Computed values

Formula  Case  Functional  Remark  Result
amorphous InGaZnO4 with a low mass density of 5.53 g cm⁻³  O atom (bonded to 1 In, 1 Ga and 1 Zn; 2.57 Å from the defect) at an O vacancy holding two H (charge 0; as two H on metals; the missing O was bonded to 3 In and 1 Ga; nearest metals Ga at 1.9 Å, In at 2.3 Å, In at 2.4 Å, In at 2.8 Å and Zn at 3.3 Å)  HSE06 on r2SCAN geometries  such values missed their lab check; a learned potential made the glass; includes a lasting rearrangement of the glass  C_Q(¹⁷O) 5.08 MHz
amorphous gallium-zinc oxide (1:5 Ga:Zn)  O atom (bonded to 4 Zn; 3.26 Å from the defect) at interstitial H (charge -1; as H on metal; nearest metals Zn at 1.6 Å, Zn at 1.7 Å, Zn at 2.5 Å, Zn at 3.0 Å and Ga at 3.0 Å)  HSE06 on r2SCAN geometries  such values missed their lab check; a learned potential made the glass; usually not the lowest form at this charge; includes a lasting rearrangement of the glass; the sign means little, as η is near 1  C_Q(¹⁷O) -2.05 MHz
amorphous In-Zn oxide (In:Zn = 2:1)  O atom (bonded to 3 In and 1 Zn; 3.85 Å from the defect) at interstitial H (charge -1; as a hydroxyl; nearest metals In at 2.2 Å, In at 2.5 Å, Zn at 2.5 Å, In at 2.9 Å and Zn at 3.2 Å)  HSE06 on r2SCAN geometries  such values missed their lab check; a learned potential made the glass; it may ionize in a larger cell; metals trap two of the electrons, and in HSE06 such forms are almost never as stable as charge +1  C_Q(¹⁷O) 2.01 MHz
amorphous Ga-Zn oxide (Ga:Zn = 2:1)  O atom (bonded to 2 Ga and 1 Zn; 2.88 Å from the defect) at an O vacancy holding two H (charge 0; as two H on metals; the missing O was bonded to 2 Ga and 1 Zn; nearest metals Ga at 1.7 Å, Ga at 1.9 Å, Zn at 2.0 Å, Zn at 3.0 Å and Ga at 3.1 Å)  r2SCAN meta-GGA  such values missed their lab check; a learned potential made the glass  C_Q(¹⁷O) 6.15 MHz; EFG asymmetry parameter η 0.10
amorphous InGaZnO_x (In/Ga/Zn molar ratio 2/1/2)  O atom (bonded to 2 In, 1 Ga and 1 Zn; 2.96 Å from the defect) at an O vacancy (charge 0; the missing O was bonded to 2 Ga and 1 Zn; nearest metals Ga at 1.3 Å, Zn at 1.9 Å, Ga at 2.7 Å, Zn at 2.8 Å and In at 3.4 Å)  HSE06 on r2SCAN geometries  such values missed their lab check; a learned potential made the glass; includes a lasting rearrangement of the glass  C_Q(¹⁷O) 2.52 MHz
amorphous Ga2O3  O atom (bonded to 3 Ga; 3.62 Å from the defect) at an O vacancy with one H 2.4 Å away (charge -1; as H on metal; the missing O was bonded to 4 Ga; the metals nearest to the vacant site are Ga at 1.2 Å, Ga at 1.5 Å, Ga at 3.2 Å, Ga at 3.4 Å and Ga at 3.4 Å)  LAK on r2SCAN geometries  such values missed their lab check; a learned potential made the glass; metals trap two of the electrons  C_Q(¹⁷O) 4.03 MHz
amorphous gallium-zinc oxide (5:1 Ga:Zn)  O atom (of a hydroxyl; neighbours Ga at 1.99 Å (which has 5 O), Zn at 2.09 Å (5 O); H at 0.974 Å; 0.97 Å from the defect) at interstitial H (charge -1; as a hydroxyl; nearest metals Ga at 2.5 Å, Ga at 2.5 Å, Ga at 2.5 Å, Zn at 2.6 Å and Ga at 3.2 Å)  HSE06 on r2SCAN geometries  such values missed their lab check; a learned potential made the glass; metals trap two of the electrons  C_Q(¹⁷O) -5.93 MHz; EFG asymmetry parameter η 0.73
amorphous InGaZnO_x (In/Ga/Zn molar ratio 3/2/1)  O atom (bonded to 4 In; 2.53 Å from the defect) at an O vacancy (charge +2; the missing O was bonded to 4 In; nearest metals In at 2.4 Å, In at 2.4 Å, In at 2.6 Å, In at 2.7 Å and Ga at 3.3 Å)  LAK on r2SCAN geometries  such values missed their lab check; a learned potential made the glass; includes a lasting rearrangement of the glass  C_Q(¹⁷O) 4.64 MHz